formula & space group & system & observed & method & remark & work function [eV] \\
\hline
BaLaPd2P2 & P-3m1 & (11-20) surface, 6.3 Å film & - & DFT-r2SCAN & - & 3.38 \\
Ta$_2$Nb$_5$ & - & (0001)-oriented slab, approximately 13 Å thick, {111} in cubic notation, with molybdenum replacing the outermost tantalum & - & DFT-r2SCAN & - & 4.09 \\
Ga (gallium) & Cmcm & (110) facet, 13.1 Å thick & Ga (A11, Cmce): work function = 4.16 eV (photoelectric) & SOGGA & doubtful & 4.10 \\
Sc2GaSn3 & I41/amd & (001) surface, 22.6 Å film & - & DFT-r2SCAN & - & 4.05 \\
AgAu$_3$Sn(010) slab & C2/c & 14.8 Å thick & - & DFT-r2SCAN & - & 4.86 \\
RhPt$_2$(001) slab & I4$_1$/amd & 11.6 Å thick & - & DFT-HSE06 & - & 5.59 \\
Mn$_2$Ga$_5$(100) slab & P4/mbm & 8.7 Å thick & - & DFT-PBEsol & - & 4.24 \\
Nb$_3$TeCl$_7$ & - & neutral missing Cl atom (v$_{\mathrm{Cl}}$) (site 2 of 3) in a sheet, 33-site supercell & - & DFT (LDA) & - & 4.86 \\
AuNiSb & F-43m & (110) surface, 6.4 Å film & - & DFT-HSE06 & - & 4.73 \\
Ni$_5$Al(001) slab & Pmmn & 9.9 Å thick & - & DFT-r2SCAN & - & 4.22 \\
Sc$_6$Sn$_2$O(0001) slab & P$\bar{3}$m1 & 5.1 Å thick & - & DFT-r2SCAN & - & 3.79 \\
Ag$_5$Se$_4$(001) slab & I4/m & 8.6 Å thick & - & BEEF-vdW & - & 5.53 \\
Nb$_3$IrPt$_2$(101) slab & P4/mmm & 10.9 Å thick & - & DFT-HSE06 & - & 4.53 \\
Ag$_3$Cu$_2$(110) slab & P4mm & 8.1 Å thick & - & r2SCAN+D3(BJ)+SOC & - & 4.36 \\
ordered RuGe$_{0.5}$Si$_{0.5}$(001) slab & P2$_1$ & 9.5 Å thick & - & DFT (LDA) & - & 4.79 \\
TaWS$_3$Se & Pm & atomically thin sheet, number of layers: 2 & - & rev-vdW-DF2 & doubtful & 5.70 \\
TiV5 & Cmmm & (100) surface, 6.5 Å film & - & r2SCAN+D3(BJ)-ATM & - & 4.90 \\
HfTaN$_2$(10$\bar{1}$0) slab & P$\bar{3}$m1 & 5.2 Å thick & - & DFT-HSE06 & - & 4.21 \\
α-Sr$_2$VO$_4$(001) slab & I4/mmm & 6.3 Å thick & - & rev-vdW-DF2 & - & 2.02 \\
ZrMnGe & - & (001)-oriented slab, roughly 14 angstroms thick, using the ordered phase's crystallographic axes & - & HSEsol & doubtful & 3.24 \\
Au$_2$GaTe$_3$(010) slab & Cc & 19.7 Å thick & - & DFT-HSE06 & - & 5.34 \\
Sc$_2$SiSe(11$\bar{2}$0) slab & R$\bar{3}$m & 5.7 Å thick & - & DFT-r2SCAN & - & 4.02 \\
AgCu$_9$(110) slab & Pmmm & 4.2 Å thick & - & DFT-HSE06 & - & 4.62 \\
V$_4$C$_2$PS(11$\bar{2}$0) slab & P$\bar{6}$m2 & 7.6 Å thick & - & DFT-r2SCAN & - & 5.14 \\
LaPdGe$_2$(001) slab & Cmcm & 4.4 Å thick & - & DFT-PBEsol & - & 4.03 \\
Mg6CuZn & I4/mmm & (100) surface, 6.6 Å film & - & DFT-HSE06 & - & 3.77 \\
LaCu2P2 & I4/mmm & (100) surface, 5.8 Å film & - & DFT-HSE06 & - & 4.10 \\
LaFeSi3 & I4mm & (100) surface, 8.3 Å film & - & DFT (LDA) & - & 4.11 \\
Sc4GeS3 & I4/mmm & (100) surface, 13.1 Å film & - & SOGGA & - & 3.25 \\
Sr$_2$TaO$_4$(100) slab & I4/mmm & 8.0 Å thick & - & DFT-HSE06 & - & 2.75 \\
Sc$_3$PtGa$_2$Al$_3$(10$\bar{1}$0) slab & P$\bar{6}$2m & 11.5 Å thick & - & DFT-PBEsol & - & 3.74 \\
ZrTa$_2$Si$_2$(101) slab & P4/mbm & 9.3 Å thick & - & r2SCAN+D3(BJ)-ATM+SOC & - & 3.81 \\